With r2SCAN+rVV10, we obtain for BaPSc (P4/nmm, no. 129) a ρλ along the worst axis of 56.1 ×10⁻¹⁶ Ω m² and a current spin polarization of 10 %.
With r2SCAN meta-GGA, we obtain for Ge6NNb10 (P-31m, no. 162) a ρλ along the worst axis of 19.0 ×10⁻¹⁶ Ω m².
With r2SCAN meta-GGA, we obtain for LaPtAuIn2 (P4/nmm) a ρλ along the worst axis of 36.5 ×10⁻¹⁶ Ω m².
Calculations on Ag3Mg7 (C2/m, no. 12) with r2SCAN meta-GGA yield a ρλ along the worst axis of 15.5 ×10⁻¹⁶ Ω m².
Calculations on Sr3In2Sn2 (C2/m) with r2SCAN meta-GGA yield a ρλ along the worst axis of 74.8 ×10⁻¹⁶ Ω m².
With r2SCAN meta-GGA, we obtain for CrP2RuSr (I-4m2, no. 119) a ρλ along the worst axis of 139 ×10⁻¹⁶ Ω m².
With r2SCAN meta-GGA, we obtain for FeLaP2 (P4/nmm, no. 129) a ρλ along the worst axis of 63.9 ×10⁻¹⁶ Ω m².
Calculations on NiRh3Se8 (C2/m, no. 12) with r2SCAN+rVV10 yield a ρλ along the worst axis of 24.4 ×10⁻¹⁶ Ω m².
With r2SCAN meta-GGA, we obtain for RhSrZn3 (P4/nmm, no. 129) a ρλ along the worst axis of 16.9 ×10⁻¹⁶ Ω m².
Calculations on InSc5Zn4 (P4/mmm, no. 123) with r2SCAN meta-GGA yield a ρλ along the worst axis of 37.9 ×10⁻¹⁶ Ω m².
Calculations on C2CaIrRu (I-4m2, no. 119) with r2SCAN meta-GGA yield a ρλ along the worst axis of 16.8 ×10⁻¹⁶ Ω m².
Calculations on CaNi (Pnma, no. 62) with r2SCAN meta-GGA yield a ρλ along the worst axis of 45.7 ×10⁻¹⁶ Ω m².
With r2SCAN meta-GGA, we obtain for ScTi2 (Pmmn) a ρλ along the worst axis of 32.8 ×10⁻¹⁶ Ω m² and a current spin polarization of -3 %.
With r2SCAN meta-GGA, we obtain for Ga4PtRh (I4_1/amd, no. 141) a ρλ along the worst axis of 10.0 ×10⁻¹⁶ Ω m².
Calculations on AgCa6Pd3 (P2_1/m, no. 11) with r2SCAN meta-GGA yield a ρλ along the worst axis of 36.9 ×10⁻¹⁶ Ω m².
With r2SCAN meta-GGA, we obtain for CuInTi (Cmcm, no. 63) a ρλ along the worst axis of 39.0 ×10⁻¹⁶ Ω m².
Calculations on AlGa4Mg (P6/mmm, no. 191) with r2SCAN meta-GGA yield a ρλ along the worst axis of 8.39 ×10⁻¹⁶ Ω m².
With r2SCAN meta-GGA, we obtain for In2PdSc (I4/mmm, no. 139) a ρλ along the worst axis of 12.9 ×10⁻¹⁶ Ω m².
With r2SCAN meta-GGA, we obtain for Mg2PdPt9 (P4/mmm, no. 123) a ρλ along the worst axis of 11.2 ×10⁻¹⁶ Ω m².
Calculations on CaGa6 (P4/mmm, no. 123) with r2SCAN meta-GGA yield a ρλ along the worst axis of 42.9 ×10⁻¹⁶ Ω m².
With r2SCAN meta-GGA, we obtain for Mg2RuZn (Imm2, no. 44) a ρλ along the worst axis of 17.6 ×10⁻¹⁶ Ω m².
With r2SCAN meta-GGA, we obtain for Ir2TaW (Pmmm, no. 47) a ρλ along the worst axis of 7.93 ×10⁻¹⁶ Ω m².
With r2SCAN meta-GGA, we obtain for HfTiAs2 (P-3m1) a ρλ along the worst axis of 19.7 ×10⁻¹⁶ Ω m².
Calculations on CrFeTa2 (Cmcm, no. 63) with r2SCAN meta-GGA yield a ρλ along the worst axis of 19.4 ×10⁻¹⁶ Ω m² and a current spin polarization of 1 %.
With r2SCAN meta-GGA, we obtain for Nb6FeRh (I4/mmm) a ρλ along the worst axis of 17.4 ×10⁻¹⁶ Ω m².
With r2SCAN meta-GGA, we obtain for Ti3Ta2NbC6 (C2/m) a ρλ along the worst axis of 11.6 ×10⁻¹⁶ Ω m².
Calculations on Pd2Sn4Sr3 (C2/m, no. 12) with r2SCAN meta-GGA yield a ρλ along the worst axis of 61.0 ×10⁻¹⁶ Ω m².
With r2SCAN meta-GGA, we obtain for CePd2Zn3 (P6/mmm, no. 191) a ρλ along the worst axis of 13.8 ×10⁻¹⁶ Ω m² and a current spin polarization of -23 %.
Calculations on Ag3LiSr4 (Pmm2, no. 25) with r2SCAN meta-GGA yield a ρλ along the worst axis of 32.7 ×10⁻¹⁶ Ω m².
Calculations on AlCTa2 (R3m, no. 160) with r2SCAN meta-GGA yield a ρλ along the worst axis of 52.2 ×10⁻¹⁶ Ω m².
With r2SCAN meta-GGA, we obtain for AlCu3Zr2 (P6_3/mmc, no. 194) a ρλ along the worst axis of 14.0 ×10⁻¹⁶ Ω m² and a current spin polarization of -27 %.
Calculations on Rh2Y (P6_3/mmc, no. 194) with r2SCAN meta-GGA yield a ρλ along the worst axis of 36.4 ×10⁻¹⁶ Ω m².